ωB97M-V//r2SCAN+rVV10 with a CCSD(T) cluster correction gives the etch step (*O)2(*S)SiF + HCl(g) → (*O)(*S)SiClF + *OH (HCl breaking the Si-O back bond; S in place of one of the site's O neighbours) on α-cristobalite SiO₂(101) with 4.9 single Si-OH groups per nm² (surface unit cell of 1.63 nm²) (remark: r2SCAN+rVV10 missed its lab check on barriers) a ΔE‡ relative to the adsorbed state of 1.60 eV, a ΔETS (relative to the separated reactants) of 1.34 eV and a barrier height for the reverse reaction of 0.46 eV.

optB88-vdW//r2SCAN+rVV10 gives the reaction Mo(CO)5* + H2 → Mo(CO)4(H2)* + CO on AlN(0001), with NH2 on three in four of the top Al atoms and NH3 on the rest, carrying the product of Mo(CO)6 → Mo(CO)5* + CO (1.00 nm² surface unit cell) (remark: not checked against measurements; a lower path may exist; the ligand could probably leave far faster unaided; the polar slab has an unscreened field; the saddle may be that of another motion) a ΔE‡ (from the adsorbed state) of 1.41 eV and a saddle-point energy relative to the isolated reactants of 1.30 eV.

rev-vdW-DF2//r2SCAN+rVV10 predicts that the etch step (*N)SiF3 + H2(g) → *NH + SiHF3(g) (H2 breaking the last Si-N back bond; once the site has reacted with 2 HF; the site also has a dative bond) on (0001) surface of β-Si₃N₄ terminated by NH₂ (6.0 nm⁻²) and NH (6.0 nm⁻²) (1.50 nm² supercell) (remark: r2SCAN+rVV10 missed its lab check on barriers; the reference surface relaxed to a lower form) has an intrinsic activation barrier (referenced to the adsorbed reactants) of 1.85 eV, a ΔETS vs. isolated reactants of 1.78 eV and an activation energy of the reverse reaction starting from the adsorbed products of 1.57 eV.

r2SCAN+rVV10 predicts that the reaction F* + aniline → NHPh* + HF on a-Al₂O₃ (F coverage: 7.2 nm⁻²) (1.11 nm² surface unit cell) (remark: this method missed its lab check on barriers; includes a rearrangement of the surface; one patch of a glass that a learned potential made; the slab has a lower form) has a ΔE‡ (from the adsorbed state) of 2.27 eV.

rev-vdW-DF2//r2SCAN+rVV10 gives the etch step (*Si)2(*SiH)SiF + HF(g) + NH3(g) → (*Si)2SiF2 + *SiH2 + NH3(g) (HF breaking the Si-Si dimer bond, with NH3 as the proton's relay) on Si(100)-(2×1), with one H on each dimer atom (1.18 nm² cell) (remark: r2SCAN+rVV10 missed its lab check on barriers; a higher saddle may lie on the way; the saddle covers only a later part of the step) a ΔE‡ relative to the adsorbed state of 0.49 eV and a ΔETS (relative to the separated reactants) of -0.45 eV.

HSE06-D3(BJ)//r2SCAN+rVV10 with a CCSD(T) cluster correction predicts that the reaction Si2H6(g) → SiH3* + SiH3* (dissociative adsorption) at the two atoms of one dimer (bare Si and bare Si) on H-passivated Si(001)-2×1, except at the reaction site, with a single Ge atom in the closest non-bonded top-layer site of the same type (surface cell area 2.36 nm²) (remark: r2SCAN+rVV10 missed its lab check on barriers) has a transition-state energy relative to the adsorbed state of 0.45 eV, an energy of the transition state above the separated reactants of 0.03 eV, a reverse activation barrier Ea(rev) of 2.79 eV and an overall activation energy, largest rise from any state to a later one of 0.45 eV.

optB88-vdW//r2SCAN+rVV10 gives the reaction HBpin → B(pin)* + H* (HBpin = pinacolborane) on clean (110) facet of Mo (1.12 nm² surface unit cell) (remark: r2SCAN+rVV10 missed its lab check on barriers) a ΔE‡ (from the adsorbed state) of 0.09 eV and a saddle-point energy relative to the isolated reactants of -1.71 eV.

r2SCAN+rVV10 gives the reaction OH* + benzotriazole → C6H4N3* + H2O on non-crystalline HfO₂ with 6.7 surface OH groups per square nanometer (1.19 nm² surface unit cell) (remark: this method missed its lab check on barriers; a lower path may exist; one patch of a glass that a learned potential made; other bonds change too) a ΔE‡ (from the adsorbed state) of 0.42 eV and a saddle-point energy relative to the isolated reactants of -1.19 eV.

RPBE//r2SCAN+rVV10 gives the reaction Si2H6(g) + H* → SiH3* + SiH4(g) (exchange with a surface group; the two bonds swap partners) at a surface Ge atom on H-covered Ge(001)-2×1 (2.56 nm² cell) (remark: not checked against measurements) a transition-state energy relative to the adsorbed state of 2.08 eV, an energy of the transition state above the separated reactants of 2.45 eV, a reverse reaction barrier relative to the adsorbed product state of 2.48 eV and a maximum uphill energy along the full pathway through desorption, from any state to any later one of 2.45 eV.